Within DD-PBE0, an O vacancy holding two H in amorphous InGaZnO4 (cooled at 3 K/ps) (mean over sites, Fermi level at the conduction band minimum, against ½O2 and ½H2) (remark: a learned potential made the glass; not checked against measurements) is found to have a defect formation energy, q = +2 of 3.69 eV and a defect formation energy, q = 0 of 3.92 eV.

An N atom (in F2N; bonded to 2 F, and to C of the surface) of reacted NF3 (split into CH3F2N (with CH3 from the slab, with no bond to the surface) and F (on Si)) on amorphous SiO$_2$ surface with Si-CH$_3$ species at an areal density of 4.1 nm⁻² (adsorbed at a surface density of 0.69 × 10¹⁴ per cm²) was studied in PBEsol ΔSCF on r2SCAN+rVV10 geometries (remark: its lab check passed, but had no case like this; one small patch, and a learned potential made the glass; other products may be lower), where its N 1s core-electron binding energy (CEBE) from the adsorbate-free substrate's vacuum level on a scale anchored to one measured line equals 409.78 eV.